According to PBE+D3(BJ), VHfSSe₃ (P3m1) has a density of states within about 0.2 eV of the Fermi energy of 0.309 states/eV per atom, a spin polarization near the Fermi level of 61.05 % and a highest spin magnetic moment among all atomic sites of 1.166 μ_B.
According to PBE, HfTaNbC3 (P3m1) has a density of states within about 0.2 eV of the Fermi energy of 0.276 states/eV per atom.
At the rev-vdW-DF2 level, HgBiS2 (P3m1) shows a density of states within about 0.2 eV of the Fermi energy of 0.419 states/eV per atom and an average Fermi velocity of 4.330 10⁵ m/s.
At the PBE level, CaCuOS (Pmmm) (remark: doubtful) shows a density of states within about 0.2 eV of the Fermi energy of 0.251 states/eV per atom.
According to LDA, Ti2TaNbN4 (P2/m) has a density of states within about 0.2 eV of the Fermi energy of 0.436 states/eV per atom.
At the LDA level, 1T-PtSe₂ (P3̄m1) (at 1.5 GPa) shows a density of states within about 0.2 eV of the Fermi energy of 0.252 states/eV per atom.
At the r2SCAN level, Sr₂BiTaO₆ (P4/mmm) shows a density of states within about 0.2 eV of the Fermi energy of 0.105 states/eV per atom.
According to AM05, MoCo₂B₄ (Immm) (-3% biaxial strain in the (010) plane) has a density of states within about 0.2 eV of the Fermi energy of 0.248 states/eV per atom, an elastic strain energy of 32.16 meV/atom and a mean in-plane stress σ_∥ (positive = tensile) of -22.47 GPa.